Calculated properties

| Crystal | Case | Method | Remark | Stable defect charge at EF − EV = 0, with EV that of a-InGaZnO4 [e] | Most stable charge state when EF lies at the CBM of a-InGaZnO4 [e] |
|---|---|---|---|---|---|
| defect complex of an oxygen vacancy and an added hydrogen atom near the a-Al2O3/a-InGaZnO4 heterointerface | 1.5 Å into the amorphous InGaZnO4 from interface 1 | TASK | one site in one model; shallow levels aren't counted; the passivant doesn't stay bonded at the defect; a nearby site is lower; a lower state of another sort isn't counted | 3 | 1 |
| an O vacancy with added N near the interface of amorphous SiO2 on amorphous InGaZnO4 | 1.6 Å into the amorphous SiO2 from interface 1 | HSE06 | one site in one model; shallow levels aren't counted | 1 | -1 |